Calculated properties

Calculations on cesium sodium zirconium selenide (CsNaZrSe3) [Cmcm, orthorhombic] with r2SCAN+rVV10 yield a conduction-band effective mass of 0.61 m₀.